According to G0W0@ωB97X-D3(BJ)//ωB97X-D3(BJ), gaseous WCp(CO)(NO) (name: carbonyl(cyclopentadienyl)(nitrosyl)tungsten) (remark: not checked against measurements; a ground state's spin is unsure) has a binding energy of the occupied level numbered 7 from the HOMO, degenerate sets counted once of 14.5 eV, a binding energy of the occupied level numbered 8 from the HOMO, degenerate sets counted once of 14.5 eV, a binding energy of the occupied level numbered 9 from the HOMO, degenerate sets counted once of 14.7 eV, a binding energy of the occupied level numbered 10 from the HOMO, degenerate sets counted once of 14.9 eV, a binding energy of the occupied level numbered 11 from the HOMO, degenerate sets counted once of 14.9 eV and a binding energy of the occupied level numbered 12 from the HOMO, degenerate sets counted once of 15.8 eV.

At the r2SCAN level, the 12 O atoms (those within 4 Å of the defect) at an O vacancy holding one H (charge +1; as H on metal; the missing O was bonded to 2 In and 2 Zn; nearest metals Zn at 1.9 Å, In at 2.2 Å, In at 2.4 Å, Zn at 2.7 Å and Zn at 3.6 Å) in amorphous In-Zn mixed oxide with a molar In-to-Zn ratio of 1:5 (remark: not checked against measurements; a learned potential made the glass; without the cell's charged background, about 0.2 eV higher per unit of positive charge) shows an average initial-state O 1s core-level binding energy shift relative to the same atoms in the defect-free structure of 0.09 eV.

At the rev-vdW-DF2 level, the band of the Si-H stretch of SiH bonded to three Si (3 modes per cell) beside the reacting site before the step SiHCl3(g) → SiHCl2* + Cl* (at two bonded surface atoms (bare Si and bare Si)) on otherwise H-terminated Si(110) (A_cell = 1.3 nm²) shows an ω_harm (intensity-weighted mean) of 2074 cm^-1.

At the r2SCAN+rVV10 level, an O vacancy near the interface of Al2SiO5 on GaN(0001) (5.0 Å into the amorphous Al2SiO5 from interface 1, the Ga face, (0001), of GaN against Al2SiO5, total charge 0, reaction: the O vacancy + H2 → 2 H on its cations) (remark: one path at one site in one model; may include a change elsewhere in the stack; not checked against measurements) shows an Ea (forward) of 1.71 eV, an activation energy for the reverse reaction, Ea,r of 2.34 eV and an energy of the final state relative to the initial state of -0.64 eV.

According to r2SCAN, the 11 O atoms (those within 4 Å of the defect) at interstitial H (charge -1; as H on metal; nearest metals Zn at 1.6 Å, In at 1.9 Å, In at 2.3 Å, Zn at 3.0 Å and Zn at 3.5 Å) in a-In–Ga–Zn–O with cation ratio In:Ga:Zn = 3:1:1 (remark: not checked against measurements; a learned potential made the glass; usually not the lowest form at this charge; without the cell's charged background, about 0.2 eV higher per unit of positive charge) has an average initial-state O 1s core-level binding energy shift relative to the same atoms in the defect-free structure of -0.15 eV.

At the r2SCAN+rVV10 level, the band of the antisymmetric Ir-C stretch of CH bonded to two C and Ir (mixed with the skeletal bend at CH bonded to two C and Ir; one mode per cell) at the reacting site after the step O-H* + Ir(MeCp)(chd) → O-Ir(chd)* + MeCpH (chd = 1,3-cyclohexadiene) on (101) surface of α-cristobalite SiO2 with 4.9 Q³ silanols/nm² (A_cell = 1.6 nm²) (remark: the product may have lower forms) shows a mean internuclear distance r of the bonds taking part in the stretch of 2.079 Å, a longitudinal interatomic force constant (Cartesian IFC) of the bond of 9.5 eV/Å² and a band composition (share of the assigned motion) of 66 %.

According to PBEsol (partly with r2SCAN force constants) + T-matrix, an O interstitial in ZB indium phosphide (neutral charge state) (remark: not checked against measurements; rough, as an atom is too loosely held to be harmonic) has a lowest resonant phonon-scattering frequency, sharp or broad, from the scattering phase shifts of 0.88 THz.

At the r2SCAN molecular dynamics level, the recoil ejection of Nb from the surface of bare Nb(100) (kick along the outward normal to the Nb atom, which has 9 Nb-Nb bonds to the surface and is outermost, 0.87 nm² cell at 0 K, one trajectory after a recoil of 7.7 eV) shows a ΔE_pot at 142.44 fs of 6.46 eV, a ΔE_pot at 178.44 fs of 6.54 eV and a ΔE_pot at 226.44 fs of 6.92 eV.

According to rev-vdW-DF2//r2SCAN+rVV10, the reaction As(CH3)3(g) → As(CH3)2* + CH3* (dissociative adsorption; As(CH3)2 goes to the Sb atom and CH3 to the Ga atom) at two bonded surface atoms (bare Ga and bare Sb) on clean GaSb(110) (1.58 nm² cell) (remark: not checked against measurements) has an adsorption energy prior to reaction, negative for binding of -0.87 eV and an energy of the product at the best site found, relative to the separated reactants of -0.85 eV.

At the B3LYP-D4/C-PCM level, TS2 for aqueous cleavage of the Si-Si bond of SiH2(SiH3)-SiH3 (silicon cluster model) by OH⁻ (6 further explicit waters, etchant at 1 mol/L, associative path; at this point: Si-Si breaks) shows an interatomic distance r(Si-Si) for the bond to the departing group of 2.887 Å and an absolute value of the imaginary frequency of 62 cm^-1.

According to HSE06 ΔSCF, a Zr atom (bonded to 6 O at 2.03 to 2.29 Å and 1 H at 2.15 Å; bonded to the added H; 1.1 Å into the orthorhombic Hf0.5Zr0.5O2 from the interface) at interstitial H (charge -1; 0.4 Å into the amorphous SiO2 from the interface) in a stack of amorphous SiO2 with an orthorhombic Hf0.5Zr0.5O2(100) overlayer (remark: atoms' shifts narrowly missed their lab check; one small model of the interface; the alloy is an ordered stand-in) has a Zr 3d binding-energy shift relative to the defect-free orthorhombic Hf0.5Zr0.5O2 mean line of -0.26 eV.

At the r2SCAN+rVV10 level, the reaction Zr-O + H2 → Zr-H + H-O of one molecule with one Zr-O bond in Zr2Al2O7 (amorphous) (single 2.23 Å bond picked for low TS energy, attacked Zr 7-fold coordinated by O, leaving O 3-fold coordinated by Zr with its other bonds at 87° and 146° to this one) (remark: this method missed its lab check on reaction energies; a learned potential made the glass; other bonds change too; the search is unsure in glasses with a metal) shows an overall reaction energy from the free gas molecule and guest-free glass to the product (negative if downhill) of 0.66 eV.

According to harmonic transition-state theory on r2SCAN+rVV10//rev-vdW-DF2, AlH(CH3)2(ads) → Al(CH3)2(ads) + H(ads) on Al-terminated NiAl(100) (remark: the same calculation in rev-vdW-DF2 missed its lab check on barriers) has a 200 °C forward rate constant, log10(k/s⁻¹) of 8.3, a 300 °C forward rate constant, log10(k/s⁻¹) of 9.2, a 400 °C forward rate constant, log10(k/s⁻¹) of 9.9, a log₁₀(k_−1/s⁻¹), reverse step, per site with θ = 1 for each reacting adsorbate, T = 300 °C of 8.2 and a log10 of the reaction probability per gas-surface collision at 300 °C of 0.0.

At the HSE06 level, a missing indium atom near the interface of In0.5Ga0.5As coherently grown on InP(001) (8.1-Å depth into In0.5Ga0.5As relative to interface 1, bonded to 4 As atoms) (remark: one site in one model; one charge is only metastable; the defect moves or rebonds away from this site; not converged with the cell's size; this method missed its lab check) shows a vertical CTL from q = +1 to q = 0 with respect to the In0.5Ga0.5As VBM of 1.04 eV, a Franck-Condon shift in the final state of the +1 → 0 charge transition of 0.25 eV, a vertical CTL from q = 0 to q = +1 with respect to the In0.5Ga0.5As VBM of 0.32 eV, a Franck-Condon shift in the final state of the 0 → +1 charge transition of 0.47 eV and a ΔQ (+1/0) of 7.7 amu^½ Å.

According to r2SCAN+rVV10//rev-vdW-DF2, the reaction Si2H6* + I* → SiH3SiH2* + HI* on Mo/Si-terminated tetragonal MoSi2(110) (remark: the same calculation in rev-vdW-DF2 missed its lab check; an adsorbate has partly split) has an activation energy relative to the separately adsorbed reactants of 1.22 eV.

According to r2SCAN, an O atom (neighbours Zn at 1.98 Å (which has 4 O), Zn at 2.08 Å (4 O), In at 2.14 Å (3 O), In at 2.21 Å (6 O); 3.0 Å from the defect) at an O vacancy holding one H (charge 0; as H on metal; the missing O was bonded to 2 In and 1 Ga; nearest metals Ga at 1.8 Å, In at 2.4 Å, In at 2.5 Å, Ga at 3.1 Å and Zn at 3.2 Å) in a-In–Ga–Zn–O with cation ratio In:Ga:Zn = 3:1:2 (remark: a learned potential made the glass; it may ionize in a larger cell; this form is never the stable one in HSE06) has a Ns↑ − Ns↓ in the atom's PAW sphere of 0.004 electrons and a p contribution to the atom's net spin in its projector augmented-wave (PAW) sphere of 0.043 electrons.

At the PBEsol ΔSCF on r2SCAN+rVV10 geometries level, an N atom (bonded to 2 C and Si) of intact adsorbed SiH3(NiPr2) on pristine (-111) facet of m-ZrO2 (θ = 0.75 nm⁻²) (remark: not checked against measurements) shows a N 1s core-level shift (CLS) referenced to N coordinated by 2 C and Si in gas-phase SiH3(NiPr2) of -0.72 eV.

According to HSE06, three-coordinated Si bonded to one Ge, one O and one Si near the interface of HfO2/SiO2 on Si0.75Ge0.25(001) biaxially strained to Si (0.6 Å into the Si0.75Ge0.25 from interface 1, the upper (001) face of Si0.75Ge0.25 against SiO2, total charge 0, reaction: Si-H + H2S → Si-SH + H2) (remark: one path at one site in one model; the molecule starts bonded to another atom; an end point may not be fully relaxed; the reactants have a lower arrangement; not checked against measurements) has an IS energy vs. isolated neutral passivated site + H2S(g) of -0.74 eV.

At the HSE06 level, Mn on Ga's site next to a vacancy of Ga in wurtzite GaN in P63mc (charge 0, spin 5/2, about Cs symmetry, nucleus: Ga with 4 N at 1.93 to 1.95 Å, 3.21 Å from the atom with the most spin, mean of 2 alike) (remark: may be spin-contaminated; the isotropic part lacks core polarization) shows a gallium-69 contact hyperfine constant of 10.7 MHz and an anisotropic part (A∥ − a_iso)/2 of the ⁶⁹Ga hyperfine interaction of 0.81 MHz.

According to HSE06, La incorporated on the Hf sublattice neighboring Zr incorporated on the Hf sublattice in polar orthorhombic hafnium oxide in Pca21, #29 (charge 0, spin 1/2, about C1 symmetry, nucleus: La with 8 O at 2.29 to 2.97 Å, part of the defect, 2.32 Å from the atom with the most spin) (remark: a lower, rearranged state exists; the electron may be partly the host's own; the isotropic part lacks core polarization) has an isotropic hyperfine constant a_iso of ¹³⁹La of 120 MHz and a ¹³⁹La dipolar hyperfine term A_dip (A∥ = A_iso + 2A_dip) of 50.3 MHz.

At the LAK on r2SCAN geometries level, an O atom (bonded to 3 Ga at 1.84 to 1.94 Å) in a-Ga2O3 (sample 6, generated by quenching, no defect introduced) (remark: such values missed their lab check; a learned potential made the glass) shows a C_Q(¹⁷O) of 3.38 MHz.

According to ωB97X-D3(BJ), gaseous Cr(C2Me2)(CO)4⁻ (doublet, anion of: (2-butyne)tetracarbonylchromium) has a ZPVE of 3.251 eV.

At the r2SCAN ΔSCF on r2SCAN+rVV10 geometries level, an O atom (bonded to C, and to 2 Zn of the surface) of intact adsorbed acetic acid on fluorinated wurtzite ZnO(10-10) slab, 11.9 F per nm² (θ = 0.75 nm⁻²) (remark: its lab check passed, but had no case like this; the surface is metastable, as it has a lower form) shows an O 1s binding energy (referenced to the vacuum level of the adsorbate-free surface, calibrated to one measured line) of 538.77 eV, a binding energy offset of the oxygen 1s photoemission peak from the substrate's own peak of 1.60 eV, an initial-state contribution to the O 1s core-level shift relative to the substrate peak of 0.30 eV and a final-state component of the O 1s CLS (referenced to the substrate line) of 1.30 eV.

According to r2SCAN, substitutional N on the O site plus added H near the a-SiO2/a-InGaZnO4 heterointerface (interface model 2) (d_int = 3.5 Å (in a-InGaZnO4, from interface #2)) (remark: one site in one model; a metastable level in HSE06; the glass itself may hold the carrier; the passivant doesn't stay bonded at the defect; the same calculation in HSE06 missed its lab check) has a (+1/0) charge transition level above the VBM of amorphous InGaZnO4 of 0.13 eV.

According to r2SCAN, a regular Si atom (as a self-trapping site) near the interface of SiO2 on Si3N4 (5.4 Å into the amorphous Si3N4 from interface 1, at a site bonded to 4 N) (remark: one site in one model; the glass itself may hold the carrier; the carrier is trapped on other atoms nearby; the same calculation in HSE06 missed its lab check) has a (0/-1) charge transition level above the VBM of amorphous Si3N4 of 2.56 eV.

At the ωB97M-V/SMD//B3LYP-D4 with no outer waters level, aqueous [Ga(C6H8N3O2)(H2O)3]²⁺ (octahedral, singlet, ligand bound by 1 amine N, 1 carboxyl O and 1 ring N, protonated at ring N; ligand, in any protonation state: L-histidinate) shows a highest occupied orbital eigenvalue εH of -9.326 eV, a lowest unoccupied molecular orbital (LUMO) energy (state may be diffuse) of 0.355 eV, a Gibbs energy of solvation in a continuum solvent of -931.1 kJ/mol and a dipole moment μ about the centre of mass of 19.12 D.

At the optB88-vdW//rev-vdW-DF2 level, CH3CH2O(ads) on CO-precovered Ru(0001) with a CO areal density of 9.8 × 10^14 cm⁻² (lateral cell area: 1.02 nm²) (remark: the same calculation in rev-vdW-DF2 missed its lab check on clean surfaces) shows a formation energy relative to CH4(g), H2O(g) and H2(g) of 0.63 eV and a coverage-induced change in adsorption energy from the clean surface (positive if weaker) of 0.01 eV.

According to DD-PBE0 on HSE06 geometries, Ir incorporated on the Si sublattice in β-silicon nitride (charge -1, spin 1, about Cs symmetry, nucleus: Si with 4 N at 1.66 to 1.73 Å, 3.17 Å from the atom with the most spin) (remark: the ground state is unsure; the isotropic part lacks core polarization) has an isotropic HFCC of ²⁹Si of -1.93 MHz and an anisotropic ²⁹Si hyperfine constant b (A∥ = a + 2b) of 0.61 MHz.

At the r2SCAN + one-dimensional multiphonon theory with HSE06 coupling level, B incorporated on the Be sublattice in alpha-beryllium oxide (spin-polarized, total moment 0 μB at charge state +1 and 1 μB at charge state 0) (remark: one charge is never the lowest (negative U); one vibration describes it poorly; from an extrapolated curve; other routes probably dominate; such values missed their lab check badly, and real capture can be far faster) shows an electron capture cross section by direct multiphonon emission at 300 K for the defect in charge state +1 of 1.1e-19 cm².

According to rev-vdW-DF2, an ordered monolayer of the phosphonic acid C4H11O3P (R-PO(OH)2 → RPO3H* + H*, R = butyl, H* on a surface anion) on bare tetragonal SrTiO3(001), SrO-ended (remark: not checked against measurements; a small difference, which magnifies errors; at one density or more, protons moved, so the layer isn't quite the equation's product) has an incremental reaction energy per added molecule (3.30 → 4.95 nm⁻², negative if exothermic) of -2.5 eV.

At the r2SCAN+rVV10 level, the etch step (*C)2(*CH)CH + I(g) → (*C)2(*CH)C• + HI(g) (I• taking H) on H-terminated diamond(100)-(2×1) with one H per dimer atom (A = 1.01 nm² per surface cell) (remark: the gas has taken charge in one state, which semilocal DFT tends to put too low; without the halogen atom's spin-orbit coupling) shows a zero-point energy contribution to the adsorption energy prior to reaction of -0.02 eV.

According to harmonic transition-state theory on r2SCAN+rVV10//rev-vdW-DF2, the reaction SiH2I2* → SiH2I* + I* on Si-terminated CoSi2(111) precovered with 9.0 Cl per nm² (1.12 nm² cell) (remark: the same calculation in rev-vdW-DF2 missed its lab check on clean surfaces' barriers; the surface itself rearranges; may include a further rebuilding of the surface; only an estimate, as no saddle converged) has a 200 °C forward rate constant, log10(k/s⁻¹) of -17.5, a 300 °C forward rate constant, log10(k/s⁻¹) of -12.1, a 400 °C forward rate constant, log10(k/s⁻¹) of -8.2 and a log10 of the reactive sticking coefficient at 300 °C, neglecting site blocking by the layer of -25.8.